1. Si-I, complex of platinum at a substitutional site and a carbon interstitial defect, charge -1, spin 1/2, about Cs symmetry, nucleus: Si with 4 Si at 2.34 to 2.36 Å, 3.24 Å from the atom with the most spin, mean of 2 alike: DD-PBE0 on HSE06 geometries (remark: the isotropic part lacks core polarization) ²⁹Si Fermi contact term -36.8 MHz, ²⁹Si dipolar hyperfine coupling T (A∥ = a_iso + 2T) -4.01 MHz